Computed values

| formula | space group | system | theory | remark | result |
|---|---|---|---|---|---|
| ordered Rb0.5Li0.5Cl | P4/nmm | Cl_i (q = 0), 32-atom simulation cell | DFT-PBEsol | - | net magnetic moment of the simulation cell (spin only) 1 μB; largest on-site spin moment 0.467 μB |
| HgZn6S5Se2 | Cm | As_S (site 1 of 5), 1 out of 15 | DFT-HSE06 | doubtful | net magnetic moment of the simulation cell (spin only) 0.000 μB; largest on-site spin moment 0.115 μB |
| Li3VOF5 | P1 | v_Li (q = 0) (site 1 of 3), 30-atom simulation cell | MS-B86bl | - | net magnetic moment of the simulation cell (spin only) 1.999 μB; largest on-site spin moment 0.779 μB |
| ScAl5N6 | P3m1 | V_Al (q = 0) (site 4 of 5), 48-atom simulation cell | r²SCAN+rVV10 | - | net magnetic moment of the simulation cell (spin only) 3 μB; largest on-site spin moment 0.609 μB |
| Ti3CrAl2C2 | P3m1 | V_Ti (q = 0) (site 1 of 3), 32-atom simulation cell | HSEsol | doubtful | net magnetic moment of the simulation cell (spin only) 5.828 μB |
| Ac2NOCl | P3m1 | neutral Ac vacancy (next to 1 N and 3 O), 30-atom cell | GAM | doubtful: the moment doesn't fit the electron count, so bands are partly filled on this k-mesh | net magnetic moment of the simulation cell (spin only) 2.75 μB; largest on-site spin moment 0.558 μB |
| double perovskite LiLa2MoO6 | - | N_O (site 2 of 3), 1 out of 24 | r²SCAN+rVV10 | - | net magnetic moment of the simulation cell (spin only) 3 μB; largest on-site spin moment 0.542 μB |
| ordered Mg0.25Cd0.5Hg0.25S | I-42m | P_S, 1 out of 16 | DFT-PBEsol | doubtful | net magnetic moment of the simulation cell (spin only) 0.333 μB; largest on-site spin moment 0.098 μB |
| wurtzite indium nitride | - | Ag_In, 1 out of 18 | mBEEF | - | net magnetic moment of the simulation cell (spin only) 2.074 μB; largest on-site spin moment 0.395 μB |
| SiO2 | Cmc21 | N substituting for O (site 2 of 5), 1 in 16 | vdW-DF-C09 | - | net magnetic moment of the simulation cell (spin only) 1 μB; largest on-site spin moment 0.704 μB |
| CaPdF5 | C2/c | O_F (site 1 of 3), 10% O doping | AM05 | - | net magnetic moment of the simulation cell (spin only) 1 μB; largest on-site spin moment 0.614 μB |
| magnesium molybdate (MgMoO4) | Cmcm | Cu_i (q = 0), 36-atom simulation cell | DFT-r2SCAN | - | net magnetic moment of the simulation cell (spin only) 1 μB; largest on-site spin moment 0.444 μB |
| sinoite (disilicon dinitride oxide) | - | H_O, 1 out of 12 | r²SCAN+D3(BJ)-ATM | - | net magnetic moment of the simulation cell (spin only) 1 μB; largest on-site spin moment 0.114 μB |
| γ-nickel orthosilicate | - | Ti_Si, 1 out of 4 | PBEsol+SOC | - | net magnetic moment of the simulation cell (spin only) 15.98 μB; largest on-site spin moment 1.545 μB; largest magnitude of the atomic orbital moment μ_L 0.148 μB |
| BiTeO3I | P21/c | Pb_Bi, 1 out of 4 | rVV10 | - | net magnetic moment of the simulation cell (spin only) 1 μB; largest on-site spin moment 0.249 μB |
| rock salt tin monoselenide | Fm-3m | Co_Sn, 3.7% Co doping | DFT-r2SCAN | doubtful: the moment doesn't fit the electron count, so bands are partly filled on this k-mesh | net magnetic moment of the simulation cell (spin only) 2.5 μB; largest on-site spin moment 2.238 μB |
| Li2VGeO5 | P4/nmm | Mg substituting for Li, 12.5% Mg | r²SCAN+D3(BJ) | - | net magnetic moment of the simulation cell (spin only) 5 μB; largest on-site spin moment 1.089 μB |
| MnHgC4N4Se4 | P1 | S_Se, 1 out of 8 | r²SCAN+rVV10 | - | net magnetic moment of the simulation cell (spin only) 10 μB; largest on-site spin moment 4.112 μB |
| yttrium bromide (YBr3) | - | Br_Y (q = 0) in a sheet, 32-atom simulation cell | DFT-PBEsol | - | net magnetic moment of the simulation cell (spin only) 2 μB; largest on-site spin moment 0.708 μB |
| Ga3N2As | P63mc | V_Ga (q = 0) (next to 3 N), 48-atom simulation cell | optB86b-vdW | doubtful | net magnetic moment of the simulation cell (spin only) 0.351 μB; largest on-site spin moment 0.045 μB |
| ordered MoS0.5SeTe0.5 | - | Sb_Te in a sheet, 25% Sb doping | DFT-r2SCAN | - | net magnetic moment of the simulation cell (spin only) 1 μB; largest on-site spin moment 0.255 μB |
| YScGe2O7 | C2 | Sc_Ge (q = 0), 33-atom simulation cell | optPBE-vdW | - | net magnetic moment of the simulation cell (spin only) 1 μB; largest on-site spin moment 0.488 μB |
| TiSnS2Se2 | P3m1 | P_Se (site 3 of 4), 1 out of 16 | HSE06+D3(BJ) | doubtful | net magnetic moment of the simulation cell (spin only) 1 μB; largest on-site spin moment 0.192 μB |
| Zn2Cr3GaSe8 | R-3m | V_Se (q = 0) (next to 3 Cr and 1 Zn), 28-atom simulation cell | DFT-r2SCAN | not the ground state; doubtful: the moment doesn't fit the electron count, so bands are partly filled on this k-mesh | net magnetic moment of the simulation cell (spin only) 19.78 μB; largest on-site spin moment 3.394 μB |
| NaYCoWO6 | P21 | Y_Na (q = 0), 40-atom simulation cell | DFT (LDA) | - | net magnetic moment of the simulation cell (spin only) 10 μB; largest on-site spin moment 2.276 μB |
| Sr3TiRuO7 | I4mm | V_O (q = 0) (next to 2 Ru), 48-atom simulation cell | DFT-r2SCAN | - | net magnetic moment of the simulation cell (spin only) 8 μB; largest on-site spin moment 1.596 μB |
| M-YTaO4 | C2/c | C substituting for O (3-fold site), 6.25% C | BEEF-vdW | - | net magnetic moment of the simulation cell (spin only) 2 μB; largest on-site spin moment 0.694 μB |
| Ca2NiTe4O10Cl2 | P-1 | Sb_Te (4-fold site), 1 out of 8 | DFT-r2SCAN | doubtful: the cell isn't fully relaxed | net magnetic moment of the simulation cell (spin only) 3 μB; largest on-site spin moment 1.625 μB |
| PbSe2 | I4/mcm | V substituting for Pb, 6.25% V | TM | doubtful: the moment doesn't fit the electron count, so bands are partly filled on this k-mesh | net magnetic moment of the simulation cell (spin only) 2 μB; largest on-site spin moment 1.847 μB |
| KSrBrI2 | Cmcm | S_Br, 16.7% S doping | DFT-r2SCAN | - | net magnetic moment of the simulation cell (spin only) 1 μB; largest on-site spin moment 0.784 μB |
| glaserite-type Rb1.5Na0.5RuO4 | - | Na_i (q = 0), 28-atom simulation cell | r²SCAN+rVV10 | - | net magnetic moment of the simulation cell (spin only) 7 μB; largest on-site spin moment 0.904 μB |
| InAl2P3 | R3 | Pb_Al (site 1 of 2), 1 out of 16 | DFT-PBEsol | doubtful | net magnetic moment of the simulation cell (spin only) 0.248 μB; largest on-site spin moment 0.033 μB |